Calculated properties

rigid-ion Morse (force field) run on lithium niobate-type MgO₃Ti, (112̄0) face, film 10.1 angstroms in thickness finished: surface energy = 1.8 J/m2
PET-OMat-S (machine-learned potential) run on beta-InSe, Sc incorporated on the In sublattice (ScIn), on 1 of 16 sublattice sites (remark: doubtful: it includes the strain energy of another functional's geometry) finished: substitution energy = -1.3 eV
PBEsol run on YZnSn2, (100) film, about 9 Å thick finished: lattice parameter a = 4.306 Å, unit-cell parameter b = 9.664 Å, mean NN distance = 2.842 Å, vertical distance between the top and bottom atoms = 6.805 Å
PBEsol run on VMoAs4 in Cm finished: Debye temperature from elastic wave velocities = 455.6 K
r²SCAN run on Ge₃Y₅ in P6₃/mcm, no. 193, Ga incorporated on the Ge sublattice (GaGe), on 1 of 12 sublattice sites finished: substitution energy = 0.8 eV
r²SCAN run on Cu₃In in I4/mmm, no. 139 finished: lattice parameter a = 3.845 Å, c lattice constant = 7.478 Å
PBEsol run on AsB₄P₃ in P3m1, no. 156, (112̄0) face, film 8.1 angstroms in thickness finished: ionization energy = 5.5 eV
HISS run on AgGa₂Sc₄Zn in R3̄m, no. 166, Ti incorporated on the Sc sublattice (TiSc) (8-fold site), on 1 of 16 sublattice sites (remark: doubtful) finished: net spin magnetic moment per cell = 2.44 μ_B
r²SCAN run on Mg2Cd3SSe4 in Cm finished: cell volume per atom = 27 A^3/atom
revTPSS run on Al₃Cu₂Sc in P6/mmm, no. 191 finished: electronic density of states near the Fermi level (within about 0.4 eV) = 0.305 states/eV per atom
LDA run on Fe4Co8InGa3 in Pm-3m finished: calculated band gap = 0.0 eV
r²SCAN run on Ag₂Cu₅ in I4/mmm, no. 139, (100) face, film 5.5 angstroms in thickness finished: surface energy = 1.4 J/m2